First-principles data

Crystal  Theory  Remark  Refractive index n at λ = 1550 nm
amorphous Ge29Sn14Se57  r2SCAN with HSE06's shift  a learned potential made the glass  3.060
amorphous Ge43As17Se40  r2SCAN with HSE06's shift  a learned potential made the glass  3.689
amorphous Si48Se52  r2SCAN with HSE06's shift  a learned potential made the glass  2.438
amorphous As0.39S0.61  r2SCAN with HSE06's shift  a learned potential made the glass  2.416
amorphous Ge0.15Te0.45Se0.4  r2SCAN with HSE06's shift  a learned potential made the glass  3.545
amorphous Ge0.25Si0.27P0.11Te0.37  r2SCAN with HSE06's shift  a learned potential made the glass  4.115
Ga16Ge23As22Se39 glass  r2SCAN with HSE06's shift  a learned potential made the glass  3.261
amorphous Ge30As29Se41  r2SCAN with HSE06's shift  a learned potential made the glass  3.107
amorphous Ge30Si16Se54  r2SCAN with HSE06's shift  a learned potential made the glass  2.890
amorphous Ge0.47Te0.37Se0.16  r2SCAN with HSE06's shift  a learned potential made the glass  4.325
amorphous Ge–Te (20 at.% Ge and 80 at.% Te)  r2SCAN with HSE06's shift  a learned potential made the glass  4.335
amorphous Ge0.5As0.18Se0.32  r2SCAN with HSE06's shift  a learned potential made the glass  4.150
amorphous Ge0.16As0.18Te0.11Se0.55  r2SCAN with HSE06's shift  a learned potential made the glass  2.831
amorphous Ge0.21Sb0.25Se0.16S0.38  r2SCAN with HSE06's shift  a learned potential made the glass  3.088
amorphous Sb25Ge11Te64  r2SCAN with HSE06's shift  a learned potential made the glass  4.910
amorphous As39Sb17Ga13S31  r2SCAN with HSE06's shift  a learned potential made the glass  3.909
amorphous Ge0.26Si0.34Se0.4  r2SCAN with HSE06's shift  a learned potential made the glass  3.213
amorphous Ge34S66  r2SCAN with HSE06's shift  a learned potential made the glass  2.140
amorphous Ge0.13Te0.55Se0.32  r2SCAN with HSE06's shift  a learned potential made the glass  3.924
amorphous As–Se (25 at.% As and 75 at.% Se)  r2SCAN with HSE06's shift  a learned potential made the glass  2.730
amorphous Ge0.13Te0.45Se0.42  r2SCAN with HSE06's shift  a learned potential made the glass  3.534
amorphous Ge0.37Si0.28Sb0.05Se0.3  r2SCAN with HSE06's shift  a learned potential made the glass  3.921
amorphous Ge0.47As0.15Te0.29S0.09  r2SCAN with HSE06's shift  a learned potential made the glass  4.629
amorphous Ge0.27As0.34S0.39  r2SCAN with HSE06's shift  a learned potential made the glass  2.951